DFT results

Crystal & System & Theory & Remark & Harmonic wavenumber [cm-1] \\
\hline
α-cristobalite SiO2(101) with 4.9 single silanols per nm² & gain peak (mostly the bend of CH bonded to two C and Ru) in the infrared difference spectrum (after less before, reacting groups only, field normal to the surface, 20 cm-1 line width) of the step O-H* + RuCpEt(CO)2 → O-Ru(C5H5)(CO)2* + C2H6, 1.6 nm² cell & r2SCAN+rVV10 & such values missed their lab check in r2SCAN+rVV10; the product may have lower forms & 1450 \\